First-principles data

Calculations on AlSb in I-4m2 with r²SCAN yield a density of states within about 0.2 eV of the Fermi level of 0.368 states/eV per atom and a mean Fermi velocity of 12.12 10⁵ m/s.
Calculations on the (111) face of L12 LiAu3 (film thickness 4.6 Å) with PBE (remark: doubtful) yield a density of states within about 0.2 eV of the Fermi level of 0.202 states/eV per atom.
Calculations on a (001) film of W (about 14 Å thick, with Ti for the outermost W) with PBE yield a density of states within about 0.2 eV of the Fermi level of 0.790 states/eV per atom.
Calculations on the (11-20) face of Lu2Pt2BiSb in R3m (film thickness 6.9 Å) with PBE (remark: doubtful) yield a density of states within about 0.2 eV of the Fermi level of 0.212 states/eV per atom.
Calculations on the (10-10) surface of ZrTi2N3 in P-3m1 (8.0 Å film) with PBE yield a density of states within about 0.2 eV of the Fermi level of 0.547 states/eV per atom.
With PBEsol, we obtain for corundum V2O3 in R-3c (remark: doubtful) a density of states within about 0.2 eV of the Fermi level of 0.309 states/eV per atom and a spin polarisation near the Fermi level of 18.12 %.
With PBE, we obtain for the (11-20) face of Ru2NiCu in R-3m (film thickness 7.8 Å) a density of states within about 0.2 eV of the Fermi level of 1.507 states/eV per atom.
Calculations on the (0001) face of omega-phase Hf (film thickness 7.1 Å) with PBE yield a density of states within about 0.2 eV of the Fermi level of 0.924 states/eV per atom.
Calculations on the (111) face of L12 ZnPt3 (film thickness 9.1 Å) with RPBE yield a density of states within about 0.2 eV of the Fermi level of 1.029 states/eV per atom.
Calculations on the (11-20) surface of BiPd in P63/mmc (4.3 Å film) with PBE yield a density of states within about 0.2 eV of the Fermi level of 0.623 states/eV per atom.
Calculations on IrPdGe in P4/nmm with r²SCAN yield a density of states within about 0.2 eV of the Fermi level of 0.655 states/eV per atom.
Calculations on the (100) face of γ-TiCu (film thickness 6.2 Å) with PW91 yield a density of states within about 0.2 eV of the Fermi level of 1.068 states/eV per atom.
Calculations on rock salt ScS in Fm-3m with r²SCAN yield a density of states within about 0.2 eV of the Fermi level of 0.488 states/eV per atom and a mean Fermi velocity of 7.807 10⁵ m/s.
With PBE, we obtain for the (11-20) face of CoAuAl3 in P3m1 (film thickness 4.1 Å) a density of states within about 0.2 eV of the Fermi level of 0.643 states/eV per atom.
Calculations on the (100) face of LiIr3 in Imm2 (film thickness 6.7 Å) with optB88-vdW yield a density of states within about 0.2 eV of the Fermi level of 0.850 states/eV per atom.
With vdW-DF, we obtain for the (010) face of Ta2WCN2 in Amm2 (film thickness 8.8 Å) a density of states within about 0.2 eV of the Fermi level of 0.452 states/eV per atom.
With PBEsol, we obtain for the (100) face of Si3C2Ge in I-4m2 (film thickness 4.9 Å) a density of states within about 0.2 eV of the Fermi level of 0.292 states/eV per atom.
With r²SCAN, we obtain for the (0001) face of Re2Cr in P-3m1 (film thickness 19.7 Å) (remark: doubtful) a density of states within about 0.2 eV of the Fermi level of 1.000 states/eV per atom.
With r²SCAN, we obtain for the (111) face of Mg3Cd in Pm-3m (film thickness 5.0 Å) (remark: doubtful) a density of states within about 0.2 eV of the Fermi level of 0.385 states/eV per atom.
Calculations on the (001) face of Co3Al4 in C2/m (film thickness 13.5 Å) with PBEsol yield a density of states within about 0.2 eV of the Fermi level of 0.983 states/eV per atom.
Calculations on a (010) film of NiCu2 (about 7 Å thick, with Ag for the outermost Cu) with PBEsol (remark: doubtful) yield a density of states within about 0.2 eV of the Fermi level of 0.788 states/eV per atom.
Calculations on the (010) face of NbSn2 in Fddd (film thickness 9.8 Å) with PBE yield a density of states within about 0.2 eV of the Fermi level of 0.654 states/eV per atom.
Calculations on the (110) face of CsCl-type TiRu (film thickness 13.1 Å) with r²SCAN yield a density of states within about 0.2 eV of the Fermi level of 0.575 states/eV per atom.
With LDA, we obtain for the (11-20) surface of Ag in R-3m (7.1 Å film) a density of states within about 0.2 eV of the Fermi level of 0.273 states/eV per atom.
With PBEsol, we obtain for a (111) film of NiSi2 (about 9 Å thick) a density of states within about 0.2 eV of the Fermi level of 0.339 states/eV per atom.
With PBEsol, we obtain for the (010) face of W2Mo in Fmmm (film thickness 8.9 Å) a density of states within about 0.2 eV of the Fermi level of 0.840 states/eV per atom.
With WC, we obtain for the (10-10) surface of ZrTi2 in P6/mmm (12.1 Å film) a density of states within about 0.2 eV of the Fermi level of 1.426 states/eV per atom.
Calculations on HfNbC2 in P-6m2 with PBE yield a density of states within about 0.2 eV of the Fermi level of 0.513 states/eV per atom, a mean Fermi velocity of 4.296 10⁵ m/s, a shear modulus (Hill average) of 148.5 GPa, a Young's modulus (Hill average) of 374.9 GPa, an elastic constant C11 of 471.1 GPa and an elastic constant C12 of 139.2 GPa.
Calculations on the (100) face of C11b MoSi2 (film thickness 8.0 Å) with AM05 yield a density of states within about 0.2 eV of the Fermi level of 0.575 states/eV per atom.
Calculations on the (10-10) face of Sn3PtTe8 in P-3m1 (film thickness 7.4 Å) with PBEsol yield a density of states within about 0.2 eV of the Fermi level of 0.383 states/eV per atom.
Calculations on the (010) face of TaW6 in Fmmm (film thickness 6.7 Å) with PBEsol yield a density of states within about 0.2 eV of the Fermi level of 0.857 states/eV per atom.
Calculations on the (100) face of ThFe2CSi in Cmcm (film thickness 7.7 Å) with r²SCAN yield a density of states within about 0.2 eV of the Fermi level of 0.634 states/eV per atom, a spin polarisation near the Fermi level of -28.61 % and a largest spin moment on one atom of 1.782 μB.